Computed values

Within HSE06-D3(BJ)//r²SCAN+rVV10, the reaction Zn* + DME(g) → Zn(DME)* (DME = 1,2-dimethoxyethane) at a top Zn atom (originally bonded to 5 F) on ZnF2(110) (1.65 nm² cell) (remark: not checked against measurements) is found to have a reaction energy of the ligand uptake step of -1.76 eV.
The reaction ZrBr2* + F* + SiBr4(g) → ZrBr3* + SiFBr3(g) at the added Zr atom (originally bonded to 6 F) on β-ZrF4(100) bearing one additional ZrF4 unit (in-plane supercell area: 1.54 nm2) was studied in r²SCAN+rVV10 (remark: not checked against measurements; a state may be metastable), where its reaction energy of the ligand uptake step equals -0.25 eV.
Within rev-vdW-DF2//r²SCAN+rVV10, the reaction Sn(C2H5)* + F* + C2H6(g) → Sn(C2H5)2* + HF(g) at a top Sn atom (originally bonded to 5 O and 1 F) on fluorinated (110) face of rutile-phase SnO2 carrying 9.3 fluorine atoms per square nanometer (in-plane supercell area: 1.29 nm2) (remark: not checked against measurements; a state may be metastable; sensitive to the slab's thickness) is found to have a reaction energy of the ligand uptake step of 2.77 eV.
Within rev-vdW-DF2//r²SCAN+rVV10, the reaction Hf(acac)3* + F* + Hacac(g) → Hf(acac)4* + HF(g) at a top Hf atom (originally bonded to 6 F; already out on the surface, 6.3 Å from its lattice site) on F-covered monoclinic HfO2(-111), 18.3 F atoms/nm² (rebuilt surface structure, A_cell = 1.31 nm²) (remark: not checked against measurements; a state may be metastable; crowded by its periodic images; the surface has many rebuilt forms, and lower ones may exist; the surface is metastable, as it has a lower form) is found to have a reaction energy of the ligand uptake step of 0.79 eV.
The reaction Al(NMe2)* + F* + Ga(NMe2)3(g) → Al(NMe2)2* + GaF(NMe2)2(g) at a top Al atom (originally bonded to 3 F and 3 O) on fluorinated α-Al2O3(0001) with 10.2 F/nm² (rebuilt surface structure, A_cell = 1.37 nm²) was studied in rev-vdW-DF2//r²SCAN+rVV10 (remark: not checked against measurements; the surface has many rebuilt forms, and lower ones may exist), where its reaction energy of the ligand uptake step equals -0.44 eV.
Within rev-vdW-DF2//r²SCAN+rVV10, the reaction Al* + F* + iPrOH(g) → Al(OiPr)* + HF(g) at a top Al atom (originally bonded to 6 F) on α-AlF3(01-12), six-coordinated site (in-plane supercell area: 1.92 nm2) (remark: not checked against measurements) is found to have a reaction energy of the ligand uptake step of -0.03 eV.
The reaction Zr(CH3CN)* + CH3CN(g) → Zr(CH3CN)2* at the added Zr atom (originally bonded to 6 F) on β-ZrF4(100) with one added ZrF4 unit (1.54 nm² cell) was studied in RPBE//r²SCAN+rVV10 (remark: not checked against measurements), where its reaction energy of the ligand uptake step equals 0.11 eV.
The reaction Ga* + F* + HI(g) → GaI* + HF(g) at a top Ga atom (originally bonded to 3 N and 3 F) on F-covered GaN(0001) having three F atoms for each four uppermost Ga (in-plane supercell area: 1.40 nm2) was studied in ωB97M-V//r²SCAN+rVV10 (remark: not checked against measurements; the polar slab has an unscreened field), where its reaction energy of the ligand uptake step equals -0.86 eV.
Within rev-vdW-DF2//r²SCAN+rVV10, the reaction LaCl3* + PMe3(g) → LaCl3(PMe3)* at a top La atom (originally bonded to 6 O) on clean h-La2O3(0001) (in-plane supercell area: 1.20 nm2) (remark: not checked against measurements; a state may be metastable) is found to have a reaction energy of the ligand uptake step of -0.39 eV.
The reaction Li* + THF(g) → Li(THF)* at a top Li atom (originally bonded to 5 F) on LiF(100) surface (in-plane supercell area: 1.18 nm2) was studied in r²SCAN+rVV10 (remark: not checked against measurements), where its reaction energy of the ligand uptake step equals -0.55 eV.
The reaction La(CF3COO)* + Cl* + CF3COOH(g) → La(CF3COO)2* + HCl(g) at a top La atom (originally bonded to 8 Cl) on LaCl3(10-10) surface (in-plane supercell area: 1.96 nm2) was studied in HSE06-D3(BJ)//r²SCAN+rVV10 (remark: not checked against measurements), where its reaction energy of the ligand uptake step equals -0.02 eV.
The reaction Hf* + F* + Hacac(g) → Hf(acac)* + HF(g) at a top Hf atom (originally bonded to 6 F) on a-HfOF2 (in-plane supercell area: 1.39 nm2) was studied in HSE06-D3(BJ)//r²SCAN+rVV10 (remark: not checked against measurements; one site of one small amorphous model), where its reaction energy of the ligand uptake step equals -0.66 eV.
Within RPBE//r²SCAN+rVV10, the reaction Ga(SCH3)* + F* + CH3SH(g) → Ga(SCH3)2* + HF(g) at a top Ga atom (originally bonded to 5 F) on GaF3(01-12) slab at its fivefold-coordinated site (in-plane supercell area: 2.01 nm2) (remark: not checked against measurements; a state may be metastable) is found to have a reaction energy of the ligand uptake step of 0.42 eV.
The reaction Fe* + CH3CN(g) → Fe(CH3CN)* at a top Fe atom (originally bonded to 5 Cl) on FeCl2(10-14) surface (in-plane supercell area: 1.50 nm2) was studied in r²SCAN+rVV10 (remark: not checked against measurements), where its reaction energy of the ligand uptake step equals -0.81 eV.
Within RPBE//r²SCAN+rVV10, the reaction Cu* + NH3(g) → Cu(NH3)* at a top Cu atom (originally bonded to 3 Br) on CuBr(110) surface (in-plane supercell area: 1.78 nm2) (remark: not checked against measurements; the whole slab distorted, so it may not be the real surface) is found to have a reaction energy of the ligand uptake step of -0.46 eV.
Within HSE06-D3(BJ)//r²SCAN+rVV10, the reaction In(OCH3)* + F* + CH3OH(g) → In(OCH3)2* + HF(g) at a top In atom (originally bonded to 3 O and 3 F) on F-terminated bixbyite In2O3(111) (3.4 F nm⁻²) (in-plane supercell area: 1.78 nm2) (remark: not checked against measurements) is found to have a reaction energy of the ligand uptake step of 0.08 eV.